Formula & Space group & Method & Calculated least direct gap [eV] \\
\hline
CaHg2F6 & P-62m & DFT-HSE06 & 3.72 \\
CsFeCl4 & I41/a & DFT-PBE & 1.62 \\
Ba₃TaVO₈ & R3m, rhombohedral & DFT-HSE06 & 5.63 \\
Sc(OH)₂Br & C2/m, monoclinic & r2SCAN+rVV10 & 4.68 \\